Compound, Space group, Case, Theory, Remark, Result
monoclinic HfO2, P21/c, C on O's site next to interstitial F, PBE0, C_O–F_i(+1) can rearrange into a lower defect; C_O–F_i can rearrange into a lower defect; F_i can rearrange into a lower defect, binding energy (positive if they attract) (C_O(+2) + F_i(-1) → C_O–F_i(+1)) 2.26 eV
alpha-quartz SiO2, P3221, Mg on Si's site next to interstitial F, HSE06, Mg_Si–F_i(0) can rearrange into a lower defect; Mg_Si–F_i can rearrange into a lower defect; the host may rearrange around Mg_Si(0); F_i can rearrange into a lower defect, binding energy (positive if they attract) (between neutral defects) 1.47 eV